Calculated properties

Crystal	Symmetry	System	Method	Remark	Result	observed
Ge2N2O	Cmc21, #36	biaxial ε_∥ = +2%, (001) plane	mBJ	doubtful	hole conductivity effective mass (directional harmonic mean) 2.843 mₑ	-
Ta5Nb5Si6	I-4, #82	-	DFT (PBE)	-	lattice parameter a 6.576 Å; c 11.92 Å; calculated density 9.905 g/cc; average nearest-neighbor distance ⟨d_NN⟩ 2.572 Å; shortest Nb–neighbor distance in the first coordination shell 2.578 Å; longest Nb–X distance (X = first-shell neighbor) 3.254 Å	-
RbAgCuBr4	P42/mmc	-1% biaxial strain in the (100) plane	RPBE	-	calculated band-gap energy 0.0 eV	-
zinc-blende AlSb	-	lattice fixed to that of GaSb	PBE0	-	calculated band-gap energy 2.4 eV	unstrained AlSb (zincblende, F-43m): band gap = 1.62 eV
AgSb3	Pm-3m, #221	-	PET-OMat-S (machine-learned potential)	-	atomic volume 26 A^3/atom	-
ScAsSe2Te	-	2D sheet	PW91	doubtful	IP 4.7 eV	-
Sc2V2PtCu	P4/mmm, #123	-	DFT (PBEsol)	-	atomic volume 16 A^3/atom	-
FePt2Ge2	Cmcm, #63	-	DFT (PBE)	-	total magnetic moment per atom 0.5 μB/atom	-